Computed values

Fe2Ge3 (space group R-3c, no. 167); r2SCAN; Weiss temperature θW -713 K
Sr3NiIr2O9 (space group P-3m1, no. 164); r2SCAN+U; Bader partial charge averaged over Sr sites 1.65 e; Bader partial charge averaged over Ni sites 1.43 e; Bader partial charge averaged over Ir sites 2.05 e; Bader partial charge averaged over O sites -1.16 e
monoclinic silver carbonate; r2SCAN; elastic tensor component C44 27.0 GPa; elastic tensor component C55 24.2 GPa; elastic tensor component C66 7.8 GPa; elastic tensor component C15 14.1 GPa; elastic tensor component C25 28.5 GPa; elastic tensor component C35 35.5 GPa
Ti3AuO (space group Pm-3m, no. 221); r2SCAN; C_abs/V of a small sphere in water (400–700 nm) 18 μm²/μm³; C_abs/V of a small sphere in water (700–1350 nm) 5.2 μm²/μm³
CeRu4Sn6 (space group I-42m); r2SCAN; magnitude of the Ce spin magnetic moment with spin-orbit coupling 0.68 μB
NiRhP (space group P4/nmm, no. 129); r2SCAN; zz component of the P electric-field-gradient tensor in its principal axis system -2.10 ×10²¹ V/m²; (Vxx − Vyy)/Vzz at the P site 0.00
Ca2SnS4 (space group Cmmm, no. 65); r2SCAN+rVV10 shifted to the HSE06 gap; refractive index in the long-wavelength limit 2.27; high-frequency relative permittivity 5.16; real part of the complex refractive index at 589 nm 2.44; optical birefringence (λ → ∞) 0.091; 589 nm birefringence 0.121; direct-transition absorption onset at α = 1 × 10⁴ cm⁻¹ 2.30 eV
ScMg2Zn3 (space group P4/mmm, no. 123); r2SCAN; 3d-projected electron count per Sc site in the occupied bands 2.3; barycentre of the filled part of the Sc 3d band referenced to the Fermi energy -1.54 eV; 3d-projected electron count per Zn site in the occupied bands 10; barycentre of the filled part of the Zn 3d band referenced to the Fermi energy -7.54 eV
ErRu2Si2 (space group I4/mmm, no. 139); r2SCAN (remark: metallic, and in good metals electrons carry most of the heat); bulk modulus divided by modulus of rigidity 1.94; longitudinal acoustic velocity 5.70 km s⁻¹; S-wave velocity VS 3.15 km s⁻¹; average sound speed v_avg 3.51 km s⁻¹; Debye temp. 412 K; minimum lattice contribution to the thermal conductivity 1.0 W/m-K
CsHgInF6 (space group Imma, no. 74); r2SCAN; splitting of the top two valence bands 0.58 eV
ScAlCO (space group R-3m); r2SCAN; 2p-projected electron count per O site in the occupied bands 5.0; occupied O 2p band center relative to the valence band maximum -6.13 eV
CaRhAl (space group Pbcm, no. 57); r2SCAN; intensity reflection coefficient at 450 nm 48 %; intensity reflection coefficient at 550 nm 53 %; intensity reflection coefficient at 633 nm 55 %; intensity reflection coefficient at 650 nm 56 %
CdSbP (space group C2, no. 5); r2SCAN+rVV10 shifted to the HSE06 gap; computed absorption onset relative to the band gap 0.75 eV; direct-transition absorption onset at α = 10 × 10⁴ cm⁻¹ 1.69 eV; α_direct at λ = 589 nm 26 per μm; limiting efficiency of a 0.5-micrometre-thick solar cell based on the direct absorption spectrum 12.2 %
Ba2Cu(AsO4)2 (space group P-1, no. 2); r2SCAN; computed minimum direct energy gap 1.89 eV
Ba2HoOsO6 (space group Fm-3m); r2SCAN; conduction-band effective mass 0.76 m_0
KNaAl2O(AsO4)2 (space group Pnma, no. 62); r2SCAN; shear elastic modulus 42.3 GPa; Young's modulus E 106 GPa; Poisson ratio 0.25; crystallographic density Dx 3.53 g/cm3; bulk modulus 64.7 GPa; universal elastic anisotropy (AU) 0.94